First-principles data

- bare W(110), reaction MoO2Br2 → MoO2Br* + Br* at a full inhibitor layer of aniline (bound by aniline → C6H6N* + ½ H2; 2.7 per nm²), less one molecule per cell,, 1.48 nm² cell, gas at 10 Pa: transition-state theory on rev-vdW-DF2//r²SCAN+rVV10 (remark: not checked against measurements; with estimated vibrations) Arrhenius activation energy of the surface reaction starting from the adsorbed state at 400 °C 0.28 eV, common logarithm of the forward reaction rate coefficient (per second, from the adsorbed state) at 400 °C 11.1, log10(k_rev/s⁻¹) at 400 °C 11.6, base-10 logarithm of the per-site forward rate in s⁻¹ at 400 °C, assuming no reverse reaction 4.1
- β-Si3N4(0001) with Cl and NH coverages of 6.0 and 6.0 nm⁻², reaction MoF6 → MoF5(Cl)* + F* (in which the surface's Si-Cl bond parts, with what it took from the surface in brackets), 1.50 nm² cell, gas at 10 Pa: transition-state theory on rev-vdW-DF2//r²SCAN+rVV10 (remark: this method missed its lab check on sticking probabilities) Arrhenius activation energy of the surface reaction starting from the adsorbed state at 250 °C 1.74 eV, common logarithm of the forward reaction rate coefficient (per second, from the adsorbed state) at 250 °C -5.9, log10 of the reactive sticking probability at 250 °C -20.3